First-principles data

When o-hafnium oxide in #29 is calculated with PBEsol, the energy difference ΔE with respect to the P21/c phase is 21.44 meV per atom.